Simulation summary

## HeV10Si5 (space group I422, tetragonal), no spin
r2SCAN meta-GGA results
density: 5.30 g/cm³
cohesive energy: 4.60 eV/atom
states at Fermi level: 0.885 per eV per atom

## CsAgAu2S2 (space group C2/m, monoclinic)
r2SCAN+rVV10 results
density: 6.92 g/cm³
energy above competing phases: -10 meV/atom
cohesive energy: 3.48 eV/atom

## BaPb (space group Cmcm, orthorhombic)
DFT (PBE) results
density: 6.73 g/cm³
energy above competing phases: -50 meV/atom
cohesive energy: 3.02 eV/atom
states at Fermi level: 0.39 per eV per atom

## SrAl6 (space group P42/mnm, tetragonal)
DFT (PBEsol) results
density: 2.96 g/cm³
states at Fermi level: 0.32 per eV per atom

## CsCl-type PdCu
DFT (PBE) results
density: 10.30 g/cm³
energy above competing phases: -24 meV/atom
cohesive energy: 3.73 eV/atom
states at Fermi level: 0.69 per eV per atom

## CaCu2S2 (space group P-3m1, trigonal)
r2SCAN+rVV10 results
density: 4.55 g/cm³
energy above competing phases: 16 meV/atom
cohesive energy: 4.44 eV/atom

## spinel ZnAl2S4
r2SCAN+rVV10 results
density: 3.30 g/cm³
energy above competing phases: -39 meV/atom
cohesive energy: 4.29 eV/atom
lab value: density = 3.29 g/cm³ (spinel, calculated from lattice parameter)

## PbPtS3 (space group Pnma, orthorhombic)
r2SCAN meta-GGA results
density: 7.72 g/cm³
energy above competing phases: 39 meV/atom
cohesive energy: 3.97 eV/atom